Calculated properties

RhSi3P3 in P1 by DFT (r2SCAN) → average net Bader charge per Rh atom -0.49 e, average net Bader charge per Si atom 0.92 e, average net Bader charge per P atom -0.76 e
La2Au6Si3 in P-62m by DFT (r2SCAN) → average net Bader charge per La atom 1.70 e, average net Bader charge per Au atom -0.85 e, average net Bader charge per Si atom 0.57 e
MgNi3In2 in P6/mmm by DFT (r2SCAN) → average net Bader charge per Mg atom 1.53 e, average net Bader charge per Ni atom -0.70 e, average net Bader charge per In atom 0.29 e
YbAg2Se2 in P-3m1 by DFT (r2SCAN) → average net Bader charge per Ag atom 0.28 e, average net Bader charge per Yb atom 1.51 e, average net Bader charge per Se atom -1.04 e
CrCo4Ga3 in P4/mmm by DFT (r2SCAN) → average net Bader charge per Cr atom 0.70 e, average net Bader charge per Co atom -0.39 e, average net Bader charge per Ga atom 0.29 e
C8H12Br2N5ORe in P-1 by r2SCAN+rVV10 → average net Bader charge per Re atom 1.87 e, average net Bader charge per C atom 0.51 e, average net Bader charge per O atom -0.49 e, average net Bader charge per N atom -1.13 e, average net Bader charge per H atom 0.12 e, average net Bader charge per Br atom -0.60 e
Zr2Ni2Zn3 in C2/m by DFT (r2SCAN) → average net Bader charge per Zr atom 1.48 e, average net Bader charge per Ni atom -1.06 e, average net Bader charge per Zn atom -0.28 e
VRhSi in Pnma by DFT (r2SCAN) → average net Bader charge per V atom 1.15 e, average net Bader charge per Rh atom -1.32 e, average net Bader charge per Si atom 0.17 e
Pd3Te4 in R-3m by r2SCAN+rVV10 → average net Bader charge per Pd atom -0.17 e, average net Bader charge per Te atom 0.13 e
K6U5O15(AsO4)2 in P21/c by DFT (r2SCAN) → average net Bader charge per K atom 0.89 e, average net Bader charge per U atom 3.04 e, average net Bader charge per As atom 2.81 e, average net Bader charge per O atom -1.14 e
KCuGaF6 in Pnma by r2SCAN+U → average net Bader charge per K atom 0.92 e, average net Bader charge per Cu atom 1.47 e, average net Bader charge per Ga atom 2.20 e, average net Bader charge per F atom -0.77 e
MnNbTe5 in Cmcm by r2SCAN+rVV10 → average net Bader charge per Mn atom 0.79 e, average net Bader charge per Nb atom 1.30 e, average net Bader charge per Te atom -0.42 e